Computed values

When ordered Ba0.5Sr0.5Sm2O4 (Pmc2_1) is calculated with r2SCAN, static, by perturbation theory, the largest zero-frequency second-harmonic coefficient d for co-polarized fields is 0.10 pm/V and the powder-averaged static SHG coefficient is 0.06 pm/V.

When Ta2W (I4/mmm) is calculated with r2SCAN, the avg. imaginary dielectric constant from band-to-band transitions (800–2500 nm) is 25.6, the mean absorption cross section per unit volume of a small sphere in water at wavelengths from 700 to 1350 nm is 5.7 μm² per μm³ and the mean absorption cross section per unit volume of a small sphere in water at wavelengths from 400 to 700 nm is 12.7 μm² per μm³.

We ran r2SCAN on the (11-20) Bi2RuZr6 surface (P-62m) and found that its γ_surf is 1.33 J/m2.

We ran r2SCAN on B2LaNi2 (I4/mmm) and found that its formation energy from the elements is -0.40 eV per atom.

We ran r2SCAN on the (110) surface of Ca2InPN4 (Pmn21) and found that its γ_surf is 0.80 J/m2.

We ran r2SCAN+rVV10 on the (001) surface of Bi4Se3S3 (Pmc21) and found that its γ_surf is 0.29 J/m2.

When CaAgSi2 (Cmcm) is calculated with r2SCAN, the formation energy from the elements is -0.35 eV per atom.

We ran r2SCAN on O9P3Sc (Cc) (remark: without LO-TO splitting) and found that its top zone-centre optical mode is 1336 cm⁻¹.

When N6Sr (Fddd) is calculated with HSE06, the theoretical minimum direct band gap is 5.00 eV and the theoretical band gap with SOC is 4.96 eV.

We ran r2SCAN+rVV10 on Na3VOS3 (Pnma) and found that its r2SCAN phonon thermal conductivity in the a direction at 300 K from Boltzmann transport theory is 2.00 W/mK, its lattice thermal conductivity along the b axis at 300 K (BTE, r2SCAN) is 1.74 W/mK, its lattice thermal conductivity along the c axis at 300 K (BTE, r2SCAN) is 1.12 W/mK, its phonon mean free path at which the normalized cumulative κL reaches 0.5 (BTE with r2SCAN, T = 300 K) is 17.2 nm, its r2SCAN-BTE orientationally averaged lattice thermal conductivity at 300 K in the isotopically pure limit is 1.63 W/mK and its relative weight of four-phonon processes in the scattering of heat-conducting phonons at 300 K (r2SCAN Boltzmann transport) is 16.5 %.

When AgCdCuSe4Si (I-4) is calculated with HSE06, the theoretical minimum direct band gap is 1.37 eV and the theoretical band gap with SOC is 1.30 eV.

We ran r2SCAN on the (105) B2Fe5Si surface (I4/mcm) and found that its γ_surf is 2.53 J/m2.